Simulation summary

We ran a mean-field microkinetic model on optB88-vdW//rev-vdW-DF2 (worse than guessing on published processes) on thermal ALD of rhodium films on Rh(111) from RhF6, with HCHO as the second reactant (doses: 10 Pa for 2 s then 100 Pa for 10 s, with 5 s purges) (remark: this model missed its lab check; saturation is unsure, as dense layers rebuild the surface; the window has gaps; near this end, may be a numerical spike; near this end, the outcome rests on a by-product's vapour pressure, which is very unsure) and found that its lower limit of the ALD temperature window (scanned from 50 to 400 °C) is 175 °C.